Calculated properties

| crystal | space group | case | functional | remark | result |
|---|---|---|---|---|---|
| SnO2 | - | two-dimensional structure | PET-OMAD-S (machine-learned potential) | - | softest optical mode frequency at q = 0 (negative if unstable) 399.3 cm⁻¹ |
| cubic VC | - | - | PBEsol | - | average DOS within approximately ±0.2 eV of the Fermi level 0.543 states/eV per atom; average vF 4.831 10⁵ m/s |
| bcc Fe | - | +3% equibiaxial strain in (001) | SevenNet-l3i5 (machine-learned potential) | - | strain-induced change in total energy 7.570 meV atom⁻¹; mean in-plane stress σ∥ (positive = tensile) 3.830 GPa |
| Ag2In2SSe3 | C2 | -2.25% [100] uniaxial strain | PBE | - | strain-induced change in total energy 1.344 meV atom⁻¹; uniaxial stress σ (positive in tension) -0.643 GPa |
| Pt3Pb2TeS | R3m | +1.5% biaxial strain in the (0001) plane, other dimensions held | PBEsol | doubtful | average DOS within approximately ±0.2 eV of the Fermi level 0.269 states/eV per atom |
| Mg6ZnS7 | R-3m | - | MACE-MPA-0 (machine-learned potential) | - | volume 17.6 A^3/atom |
| Sr10As5ClBr4 | R-3m | - | PBEsol | - | formation energy per atom -1.65 eV/atom |
| In2NAs | P-4m2 | at 4 GPa | RPBE | - | calculated electronic band gap 0.00 eV |